Simulation summary

Task: estimate the DFT (r2SCAN) result for an O atom (bonded to 1 In and 2 Ga; 3.53 Å from the defect) at an O vacancy holding one H (charge -1; as H on metal; the missing O was bonded to 2 Ga and 1 Zn; nearest metals Zn at 1.5 Å, Ga at 1.7 Å, Ga at 2.1 Å, In at 3.3 Å and In at 3.8 Å) in InGaZnO4 in a low-density amorphous state at 5.24 g/cm³ (remark: such values missed their lab check; a learned potential made the glass; metals trap two of the electrons, and in HSE06 such forms are almost never as stable as charge +1).
Answer: quadrupole coupling C_Q of ¹⁷O 5.93 MHz and field-gradient asymmetry η 0.24